DFT results

formula  space group  system  functional  electron effective mass m* [m0]
BInPSb  R3m, #160  -  DFT (PBEsol)  0.33
ordered PbZr0.5Ti0.5O3  P4mm, #99  uniaxial [110] strain of -3%, laterally clamped  DFT (PBE)  0.80